Computed values

clean Cu(111), reaction Ru(EtCp)2 → C14H17Ru* + H* (by C-H scission; Ru(EtCp)2 = bis(ethylcyclopentadienyl)ruthenium) at a full inhibitor layer of butylamine (bound by BuNH2 → C4H10N* + ½ H2; 6.1 per nm²), less one molecule per cell,, 1.48 nm² surface unit cell; r2SCAN+rVV10 (remark: an unconfirmed saddle); Bader charge of the reacting Cu atom at the transition state: 0.19 e; Bader charge of the reacting C atom at the transition state: -0.18 e; Bader charge of the reacting H atom at the transition state: -0.15 e